First-principles data

[SevenNet-0 (machine-learned potential)] ordered Mg2Sn0.5Si0.5O4 [F-43m, no. 216]: lowest Γ-point phonon frequency excluding acoustic modes (imaginary reported as negative) = 152.0 cm^-1